Calculated properties

1. C1 Hf1 N1 Zr1 (Pmm2, orthorhombic): DFT-LDA average DOS within approximately ±0.2 eV of the Fermi level 0.398 states/eV per atom
2. Ge1 Hf2 Si1 (Amm2, orthorhombic): optB88-vdW (remark: doubtful) mean Fermi velocity ⟨vF⟩ 4.218 10⁵ m/s